First-principles data

* the reaction MoO2Br2* + AlH3* → AlH3Br* + MoO2Br* on Mo(110): rev-vdW-DF2 (remark: this method missed its lab check; the path may rise further; only an estimate, as no saddle converged) activation barrier from the separately adsorbed reactants 0.82 eV
* the reaction cyclo[CCH2CH2CH(O)CHCH2CH2CH]* + O* → cyclo[CCH(O)CH2CH2CCHCH2CH2]* + OH* on Rh(111): r2SCAN+rVV10//rev-vdW-DF2 (remark: the same calculation in rev-vdW-DF2 missed its lab check; the slab's lower magnetic state isn't used) activation barrier from the separately adsorbed reactants 1.21 eV
* reaction TiCpCl3* + SiI3* → TiCpCl2* + SiClI3* on Si-terminated C54-TiSi2(111): optB88-vdW//rev-vdW-DF2 (remark: the same calculation in rev-vdW-DF2 missed its lab check; DFT didn't follow the whole path; further bonds break past the saddle) activation barrier from the separately adsorbed reactants 0.85 eV
* the reaction acac* + CH3CH2OH* → Hacac* + CH3CH2O* on Ir(111), Hacac: acetylacetone (enol), acac: acetylacetonate: RPBE//rev-vdW-DF2 (remark: the saddle is only one stage's, and another may be higher; DFT didn't follow the whole path; the top lies below the separated reactants or products) activation barrier from the separately adsorbed reactants 0.21 eV